Simulation summary

## gaseous GaHFCl, name: chlorofluorohydridogallium
G0W0@ωB97X-D3(BJ)//ωB97X-D3(BJ) results
remark: not checked against measurements
negative of the energy of occupied level 8 relative to vacuum, counted from the highest, degenerate levels grouped: 25.2 eV
negative of the energy of occupied level 9 relative to vacuum, counted from the highest, degenerate levels grouped: 28.1 eV
negative of the energy of occupied level 10 relative to vacuum, counted from the highest, degenerate levels grouped: 28.1 eV
negative of the energy of occupied level 11 relative to vacuum, counted from the highest, degenerate levels grouped: 35.8 eV

## non-crystalline In–Ga–Zn oxide with [In]:[Ga]:[Zn] = 1:2:1, O atom (bonded to 2 Ga and 1 Zn at 1.85 to 2.07 Å), pristine, quenched model 6
HSE06 on r²SCAN geometries results
remark: such values missed their lab check; a learned potential made the glass
nuclear quadrupole coupling constant C_Q of ¹⁷O: 4.80 MHz

## the reaction Zr(CH3C(CH2)CH3)Br3* → ZrBr3* + CH3C(CH2)CH3* on Al-terminated D023-ZrAl3(110)
rev-vdW-DF2 results
remark: this method puts whole depositions too far uphill
surface reaction energy ΔE, each adsorbate in its own cell: 0.40 eV

## amorphous In-Zn oxide (In:Zn = 1:1), H atom (neighbours Zn at 1.73 Å (which has 3 O), Zn at 1.77 Å (3 O); nearest O at 2.54 and 2.66 Å) at an O vacancy holding one H (charge -1; as H on metal; the missing O was bonded to 1 In and 2 Zn; nearest metals Zn at 1.7 Å, In at 1.9 Å, Zn at 2.0 Å, Zn at 3.1 Å and Zn at 3.4 Å)
r²SCAN results
remark: such values missed their lab check, which had only other elements; a learned potential made the glass; it may ionize in a larger cell; metals trap two of the electrons, and in HSE06 such forms are almost never as stable as charge +1
²H C_Q: 0.046 MHz
asymmetry parameter η of the electric field gradient tensor: 0.40

## non-crystalline In–Ga–Zn oxide with [In]:[Ga]:[Zn] = 3:2:1, O atom (bonded to 1 In and 2 Ga; 2.75 Å from the defect) at an O vacancy holding one H (charge +1; as H on metal; the missing O was bonded to 2 In and 2 Ga; nearest metals Ga at 1.8 Å, Ga at 2.1 Å, In at 2.5 Å, In at 2.6 Å and In at 3.6 Å)
r²SCAN results
remark: such values missed their lab check; a learned potential made the glass
nuclear quadrupole coupling constant C_Q of ¹⁷O: 3.99 MHz
asymmetry parameter η of the electric field gradient tensor: 0.70

## CO(a) → C(a) + O(a) over the Al/Ru-terminated RuAl(110) facet
r²SCAN+rVV10//rev-vdW-DF2 results
remark: not checked against measurements; the slab's lower magnetic state isn't used
surface reaction energy ΔE, each adsorbate in its own cell: -0.24 eV

## dissociation of SiHBr$_{2}$* into SiHBr* and Br* on Si-terminated hexagonal MoSi$_{2}$(10-11)
optB88-vdW//rev-vdW-DF2 results
remark: the same calculation in rev-vdW-DF2 missed its lab check; the surface itself rearranges; a bond is so stretched that an adsorbate may be little more than its pieces; the path may not begin at the reactant's pose
forward activation barrier from the adsorbed reactant: 0.24 eV

## AlH3(N(CH3)3) adsorbed on Al/Ni-terminated NiAl(110) precovered with 3.0 (EtCp) per nm², simulation cell of 1.64 nm² in the surface plane
r²SCAN+rVV10//rev-vdW-DF2 results
remark: the same calculation in rev-vdW-DF2 missed its lab check on clean surfaces; the clean surface's cell may differ in width
change in adsorption energy relative to the clean surface (positive = weaker binding): 0.91 eV

## bimolecular gas-phase insertion step GeH$_{2}$ + Si(CH$_{3}$)$_{4}$ → CH$_{3}$GeH$_{2}$Si(CH$_{3}$)$_{2}$CH$_{3}$
transition-state theory with Eckart tunneling on r²SCAN-D4//ωB97X-D3(BJ) results
remark: the same calculation in ωB97M-V missed its lab check on rates; may be far slower at low pressure
log10 rate constant (cm3 molecule-1 s-1, 100 °C, high-P limit): -20.6
log10 rate constant (cm3 molecule-1 s-1, 200 °C, high-P limit): -19.2
log10 rate constant (cm3 molecule-1 s-1, 300 °C, high-P limit): -18.2
log10 rate constant (cm3 molecule-1 s-1, 400 °C, high-P limit): -17.5

## amorphous Ga-Zn mixed oxide with a molar Ga-to-Zn ratio of 2:1, O atom (neighbours Ga at 1.84 Å (which has 4 O), Ga at 1.89 Å (3 O), Zn at 2.05 Å (4 O); 2.44 Å from the defect) at an O vacancy (charge 0; the missing O was bonded to 2 Ga and 1 Zn; nearest metals Ga at 1.4 Å, Ga at 1.7 Å, Zn at 2.1 Å, Ga at 3.5 Å and Ga at 3.8 Å), 1 eV smearing, energy calibration from the experimental ZnO peak position
LAK with a full core hole on r²SCAN geometries results
remark: not checked against measurements; a learned potential made the glass
σ$_{peak}$ (O K-edge absorption, 1st of 3 peaks): 1.16 Mb
O K-edge XAS peak cross-section (peak 2 of 3): 0.80 Mb
oxygen K-edge X-ray absorption cross section at peak 3 of 3: 0.50 Mb

## non-crystalline In–Ga–Zn oxide with [In]:[Ga]:[Zn] = 1:3:6, Zn atom (bonded to 4 O and 1 H; to 4 O without the defect; 1.90 Å from the defect) at interstitial H (charge -1; as H on metal; nearest metals In at 1.8 Å, Zn at 1.9 Å, Zn at 2.5 Å, Zn at 3.0 Å and Zn at 3.0 Å)
LAK on r²SCAN geometries results
remark: such values missed their lab check; a learned potential made the glass; usually not the lowest form at this charge
QCC C_Q for Zn-67: 15.2 MHz

## gaseous C2F4, name: tetrafluoroethylene
G0W0@ωB97X-D3(BJ)//ωB97X-D3(BJ) results
negative of the energy of occupied level 1 relative to vacuum, counted from the highest, degenerate levels grouped: 10.5 eV
negative of the energy of occupied level 2 relative to vacuum, counted from the highest, degenerate levels grouped: 16.1 eV
negative of the energy of occupied level 3 relative to vacuum, counted from the highest, degenerate levels grouped: 16.6 eV
negative of the energy of occupied level 4 relative to vacuum, counted from the highest, degenerate levels grouped: 16.9 eV
negative of the energy of occupied level 5 relative to vacuum, counted from the highest, degenerate levels grouped: 17.6 eV
negative of the energy of occupied level 6 relative to vacuum, counted from the highest, degenerate levels grouped: 18.3 eV

## wurtzite gallium nitride, substitutional Mg on the Ga site neighboring a N monovacancy, M$_{tot}$ = 0 μ_B at q = +2, M$_{tot}$ = 1 μ_B at q = +1
DD-r²SCAN results
remark: one charge is never the lowest (negative U); such values missed their lab check
E$_{rel}$ (q = +2, from the q = +1 geometry): 0.89 eV
mean number of phonons emitted (Huang–Rhys factor) on relaxing in charge state +2 from the charge +1 geometry: 37
effective harmonic phonon energy of the q = +2 potential energy curve in the +2/+1 configuration coordinate diagram: 21 meV
E$_{rel}$ (q = +1, from the q = +2 geometry): 0.99 eV
mean number of phonons emitted (Huang–Rhys factor) on relaxing in charge state +1 from the charge +2 geometry: 38
effective harmonic phonon energy of the q = +1 potential energy curve in the +2/+1 configuration coordinate diagram: 24 meV

## m-zirconia, substitutional Nb on the Zr site, charge 0, spin 1/2, about C1 symmetry, nucleus: Nb with 7 O at 2.00 to 2.27 Å, part of the defect and with the most spin
DD-PBE0 on HSE06 geometries results
spin density integrated over the atom's Voronoi cell: 0.761 electrons

## ruthenium (Ru) (Fm-3m), stretched along [111] with all other stress components relaxed to a constant 2 GPa hydrostatic tension, stress and strain in excess of their hydrostatic values
r²SCAN results
remark: past the first instability in r2SCAN
volumetric strain at a tensile strain of 20%: 13.8 %
volumetric strain at a tensile strain of 22.5%: 15.5 %

## perovskite (SrTiO$_{3}$)_8 containing 4 Sr-site Ca and 4 Ti-site Zr, single quasirandom supercell, lattice fixed at its zero-stress parameters, P1 symmetry, a ≤ b ≤ c in pseudocubic notation, single-domain state at 0 K
PBEsol results
remark: the same calculation in r2SCAN+rVV10 missed its lab check; the perovskite cell's tilts and polarity may come from its cation order; the cell is polar, so this may be a frozen ferroelectric's response; omits the quantum motion that keeps real SrTiO3 non-polar
smallest eigenvalue of the static dielectric tensor: 53.5
second-largest principal static dielectric constant: 57.3
static dielectric constant κ along the highest-permittivity principal axis: 87.7

## amorphous InGaZnO$_{4}$ surface model (OH coverage = 6.9 nm⁻²), band of the Sn-O stretch of OH bonded to Sn (one mode per cell) at the reacting site after the step O-SnMe3* + H2O → O-SnMe2(OH)* + CH4 (earlier: SnMe4 binds at O-H and loses Me as CH4), lateral cell size 1.2 nm²
r²SCAN+rVV10 results
remark: such values missed their lab check in r2SCAN+rVV10; one small patch, and a learned potential made the glass; the product may have lower forms
wave number (harmonic): 586 cm⁻¹
harmonic frequency of the deuterated isotopologue (D replacing H): 594 cm⁻¹

## 4H-SiC (P63mc), interstitial Pt, 4H polytype, charge +1, spin 1/2, about C1 symmetry, nucleus: C with 4 Si at 1.85 to 1.91 Å, 2.68 Å from the atom with the most spin
HSE06 results
isotropic ¹³C hyperfine coupling constant: 13.1 MHz
¹³C anisotropic hyperfine parameter b (A∥ = a + 2b): 2.15 MHz
spin density integrated over the atom's Voronoi cell: 0.018 electrons
PAW-sphere s spin population of the atom: 0.002 electrons
integrated p spin density inside the atomic PAW sphere: 0.009 electrons

## wurtzite AlN (P63mc), Ca on Al's site next to Mg on Al's site, charge +1, spin 3/2, about Cs symmetry, nucleus: Al with 4 N at 1.86 to 1.91 Å, 3.91 Å from the atom with the most spin, mean of 2 alike
r²SCAN on HSE06 geometries results
remark: a state with opposed spins is lower; the ground state is unsure
²⁷Al nuclear quadrupole coupling constant (NQCC): 5.89 MHz
spin density integrated over the atom's Voronoi cell: -0.006 electrons

## Zn$_{2}$SnO$_{4}$ (P$_{4122}$):Sb_Sn 25%, 3.1×10²¹ cm⁻³, periodically repeated neutral dopants, lattice constants fixed at the undoped r2SCAN values, no SOC
LAK on r²SCAN geometries results
remark: the same calculation in HSE06 missed its lab check
free-carrier optical mass for light polarised along c (rigid-band host, equal electron concentration): 0.566 mₑ
in-plane (⊥ c) electron optical mass for the rigid-band host at equal carrier concentration: 0.579 mₑ

## polar orthorhombic (Pca21) Hf0.5Zr0.5O2 with Se on 6.25% of the anion sites, stress-free, one quasi-random Hf16Zr16O60Se4 cell, single domain, axis 1 the long one and 3 along the polarization as counted from fluorite
HSE06 results
remark: not checked against measurements
elastic tensor component C$_{44}$: 50 GPa
elastic tensor component C$_{55}$: 74 GPa
elastic tensor component C$_{66}$: 96 GPa

## O vacancy with added 2 H near the interface of SiO2 on the polar faces of 4H-SiC, depth 0.7 Å in a-SiO$_{2}$ from interface 2, on C-face 4H-SiC (000-1)
HISS results
remark: one site in one model; not checked against measurements
defect passivation energy (products minus reactants) for a molecular H$_{2}$ reservoir, with E$_{F}$ midway between the VBM and CBM of 4H-SiC: -2.16 eV

## the aqueous oxidation of the Si-H bond of Si-H at a corner of a ten-atom cage cut from silicon and capped with H, as on a (111) face (a cluster model of silicon) by H2SO5, 3 further explicit waters, etchant at 1 mol/L, its parts already together, one-step oxidation
PBE0-D3(BJ)/SMD//B3LYP-D4 results
remark: this method missed its lab check
ΔG of the reactant complex vs. separated reactants (25 °C): 25.4 kJ mol⁻¹
relative Gibbs energy of the TS referenced to separated reactants (Si-O forms, H-O forms, Si-H breaks, O-O breaks, H transfers, 25 °C): 100.8 kJ mol⁻¹
ΔG of the product complex vs. separated reactants (25 °C): -394.6 kJ mol⁻¹

## Ir(111) with a quarter monolayer of O adsorbed at fcc hollows in a (2×2) pattern, C atom (bonded to 2 H and 2 C; one of 5 alike) of intact adsorbed (1,5-cyclooctadiene)(ethylcyclopentadienyl)iridium, coverage 0.98 × 10¹⁴ cm⁻²
r²SCAN ΔSCF on r²SCAN+rVV10 geometries results
remark: its lab check passed, but had no case like this; the hole is probably overscreened in this small cell; a charge-transfer final state, so the main line may lie higher
BE(C 1s) relative to the Fermi edge with single-line experimental calibration: 285.42 eV

## amorphous In-Zn oxide (In:Zn = 1:2), In atom (bonded to 6 O at 2.10 to 2.31 Å), defect-free, quenched sample 5
r²SCAN results
remark: such values missed their lab check, which had only other elements; a learned potential made the glass
¹¹⁵In NMR quadrupolar coupling parameter C_Q: -171 MHz
asymmetry parameter η of the electric field gradient tensor: 0.37

## reaction Ti(CH3)2(Cp)* → Ti(CH3)(Cp)* + CH3* on Si-terminated TiSi(210) (axes b < c < a)
RPBE//rev-vdW-DF2 results
forward activation barrier from the adsorbed reactant: 0.61 eV

## hydroxylated (101) surface of α-cristobalite SiO$_{2}$, 4.9 OH nm⁻², all single silanols, reaction O-Co(acac)2* + H2O → O-Co(OH)(acac)* + Hacac (co-reactant's ligand exchange; following O-H* + Co(acac)3 → O-Co(acac)2* + Hacac; the grafted Co is bonded to one O and one OH of the surface), 1.63 nm² slab cell
HSE06-D3(BJ)//r²SCAN+rVV10 results
remark: r2SCAN+rVV10 missed its lab check on barriers; a lower path may exist; a spin crossing wasn't calculated; a structure isn't fully relaxed
apparent activation energy (TS relative to the separated reactants): 0.19 eV
overall kinetic barrier for reaction and desorption (largest cumulative climb between any state and a later one): 2.24 eV

## Zn-Ti co-doped h-BN-like AlN (16.7% Zn, 16.7% Ti of cation sites), constrained to be planar, ε$_{xx}$ = ε$_{yy}$ = 0% referred to the wurtzite phase's (0001) plane, one SQS realization, Al$_{32}$Zn$_{8}$Ti$_{8}$N$_{48}$
PBEsol results
remark: not checked against measurements
ΔE relative to the wurtzite film: 293.3 meV per formula unit

## elementary step SiHCl$_{3}$* → SiCl$_{3}$* + H* on the Si termination of TaSi$_{2}$(10-12) at 6.5 nm⁻² I precoverage, simulation cell of 1.53 nm² in the surface plane
harmonic transition-state theory on RPBE//rev-vdW-DF2 results
remark: the barrier may be too high, as the path starts above the reactants' lowest state; the surface itself rearranges; the layer rearranges into a higher form than its reference, and a lower one may exist; the search may have missed a lower arrangement of the layer; may be too fast, as any rise to the separated fragments isn't counted
decadic logarithm of the reactive sticking coefficient at 300 °C in the absence of blocking by the layer: -43.4

## rutile SnO2 (P42/mnm), Y on Sn's site, charge +1, spin 1, about C2v symmetry, nucleus: Sn with 6 O at 2.00 to 2.16 Å, 2.16 Å from the atom with the most spin, mean of 2 alike
r²SCAN on HSE06 geometries results
remark: the isotropic part lacks core polarization
isotropic ¹¹⁹Sn hyperfine coupling constant A$_{iso}$: 70.7 MHz
anisotropic ¹¹⁹Sn hyperfine coupling constant b (A∥ = a + 2b): 2.23 MHz

## C$_{2}$H$_{3}$O$_{2}$⁻ binding to [Mn(H$_{2}$O)$_{6}$]³⁺ in water (giving [Mn(C$_{2}$H$_{3}$O$_{2}$)(H$_{2}$O)$_{5}$]²⁺ + H$_{2}$O), ligand, in any protonation state: acetate
PBE0-D3(BJ)/SMD//B3LYP-D4 with no outer waters results
remark: the same calculation in ωB97M-V/SMD missed its lab check; the method's mean absolute error on like measurements is 10.0 log units
base-10 logarithm of the binding constant K at 25 °C: 20.0

## ZrO$_{2}$ in the tetragonal P42/nmc structure with Tb replacing 12.5% of the cations, charge-balanced by vacancies on 3.12% of the O sites, fully relaxed Zr$_{28}$Tb$_{4}$O$_{62}$ supercell, one special quasi-random structure
HSE06 results
remark: not checked against measurements; the tetragonal cell is distorted, and is tetragonal only on average
smallest pseudocubic lattice constant: 5.133 Å
middle pseudocubic lattice parameter: 5.134 Å
length of the longest pseudocubic cell edge: 5.162 Å